Calculated properties

Mn4GaC2As in P-6m2, at 3 GPa by DFT (LDA) → net magnetization 0.8 μB/atom
RbScGaF7 in Amm2, #38 by evGW0@r2SCAN → theoretical energy gap 9.6 eV